crystal  system  theory  monoclinic angle [degrees]  volume per cation site [Å³]
monoclinic HfO2 (P21/c) with Y on 6.25% of its metal sites, 1.56% of its O sites vacant as charge compensation and an extra 3.12% vacant without it  zero stress, one Hf30Y2O61 special quasirandom structure (SQS)  r2SCAN+rVV10  99.0  34.49
P21/c monoclinic ZrO2 with 3.12% La and 3.12% Gd cation-site substitution and 1.56% compensating O-site vacancies  zero stress, one Zr30LaGdO63 special quasirandom structure (SQS)  r2SCAN+rVV10  98.8  35.50
monoclinic (P21/c) ZrO2 with Al on 6.25% of the cation sites, compensating vacancies on 1.56% of the O sites and uncompensated vacancies on 1.56% of the O sites  stress-free, one quasi-random Zr30Al2O62 cell  r2SCAN+rVV10  99.3  34.72
Tm-doped m-ZrO2 (P21/c), 12.5 cat% Tm, with 3.12% compensating O vacancies  zero stress, one Zr28Tm4O62 special quasirandom structure (SQS)  r2SCAN+rVV10  99.1  35.81